{"formula": "Mn2FeIn", "sg": "F-43m", "case": "on the lattice of Mn2FeAl", "xc": "r2SCAN", "lowest optical phonon at the zone centre (negative if imaginary) [cm⁻¹]": 174.1}
{"formula": "RbNaMg2Bi2", "sg": "P4mm", "xc": "PBEsol+D3(BJ)", "volume [Å³ per atom]": 30.6}
{"formula": "InAgSe2", "sg": "R-3m", "case": "+1.5% uniaxial strain along [1-100], other dimensions held", "xc": "LDA", "density of states within about 0.2 eV of the Fermi level [states/eV per atom]": 0.357, "mean Fermi velocity [10⁵ m/s]": 4.143, "energy relative to the unstrained cell [meV/atom]": 1.777, "uniaxial stress, positive in tension [GPa]": 1.769}
{"formula": "Sn5Ni4Ge3", "sg": "P-43m", "case": "+1.6% uniaxial strain along [001]", "xc": "r2SCAN+SOC", "volume [Å³ per atom]": 18.4}
{"formula": "PtZn2Cu", "sg": "Cmmm", "xc": "HISS", "density of states within about 0.2 eV of the Fermi level [states/eV per atom]": 0.254, "mean Fermi velocity [10⁵ m/s]": 10.27}
{"formula": "CuAl5", "sg": "C2/m", "xc": "MACE-MPA-0 (machine-learned potential)", "shear modulus (Hill average) [GPa]": 21.74, "Young's modulus (Hill average) [GPa]": 60.00, "Poisson's ratio (Hill average)": 0.380, "longitudinal speed of sound in a polycrystal [km/s]": 5.644, "transverse speed of sound in a polycrystal [km/s]": 2.481, "elastic Debye temperature [K]": 334.1}
{"formula": "BiAl2Ti8Sb", "sg": "P-1", "xc": "r2SCAN", "formation energy [eV per atom]": -0.31}
{"formula": "KAg2SbSe4", "sg": "I-42m", "case": "+1% biaxial strain in the (100) plane", "xc": "MACE-MPA-0 (machine-learned potential)", "lowest optical phonon at the zone centre (negative if imaginary) [cm⁻¹]": 16.55}
{"formula": "Hg2Mg4Te3S3", "sg": "P1", "xc": "PBEsol", "formation energy [eV per atom]": -0.76}
{"formula": "Rb2SnBrI3", "sg": "Immm", "case": "on the lattice of Cs2SnBrI3", "xc": "r2SCAN", "calculated smallest direct gap [eV]": 1.163}
{"formula": "LaBiRuAlO6", "sg": "R3", "case": "at 12 GPa", "xc": "PBEsol+DMFT", "largest lasting moment of a d shell in the paramagnet [μB]": 0.877, "largest instantaneous moment of a d shell [μB]": 1.365}
{"formula": "CuMgCsSe2", "sg": "Cmme", "xc": "r2SCAN", "static dielectric constant": 8.3}